A surface O atom (bonded to H and Si, and to Hf of the adsorbate; level with the adsorbate-free surface's top heavy atom) beside the adsorbed product of the step O-HfBr3* + H2O → O-HfBr2(OH)* + HBr (earlier: HfBr4 binds at O-H and loses Br as HBr) on hydroxylated α-cristobalite SiO2(101) (single silanols, 4.9 OH/nm²) (coverage 0.61 per nm²) was studied in r2SCAN+rVV10 (remark: the product may have lower forms), where its r(O-H) equals 0.96 Å, its r(O-Si) equals 1.65 Å and its O–Hf bond length to the adsorbate equals 2.45 Å.

Within transition-state theory on r2SCAN+rVV10, one Ar atom on free-standing monolayer h-BN with a ten-atom hole (two fused rings) whose 8 rim atoms each carry one H (the relaxed defect's two sides differ, and one is called the upper) (remark: not checked against measurements; rough, by a factor of ten or more; no tunnelling) is found to have a log10 k (through-sheet barrier-crossing rate k in s⁻¹ per opening, from gas at 1 bar, 25 °C) of 2.2, a decadic logarithm of the pre-exponential factor for sheet penetration (s⁻¹ per opening, free-gas reference at 1 bar, 25 °C) of 6.2, a log10 k (through-sheet barrier-crossing rate k in s⁻¹ per opening, from gas at 1 bar, 400 °C) of 4.6 and a decadic logarithm of the pre-exponential factor for sheet penetration (s⁻¹ per opening, free-gas reference at 1 bar, 400 °C) of 6.4.

a slab model of the orthorhombic Pca21 ZrO2 (010) surface (free-standing, 6 cation layers) (polar axis c, at -1.5% biaxial strain, bare) was studied in r2SCAN+rVV10 (remark: not checked against measurements), where its ⟨M–O⟩ bond length of 2-coordinated surface O atoms equals 1.99 Å, its ⟨q_Bader⟩ of surface O_2c equals -1.24 e, its ⟨M–O⟩ bond length of 4-coordinated surface O atoms equals 2.21 Å and its ⟨q_Bader⟩ of surface O_4c equals -1.37 e.

the elementary step SiCH2CHCH2* → CH2CHCH2* + Si* on the Si-terminated (111) surface of CoSi2 was studied in optB88-vdW//rev-vdW-DF2 (remark: not checked against measurements), where its ΔE of reaction with adsorbates at infinite separation equals 0.26 eV.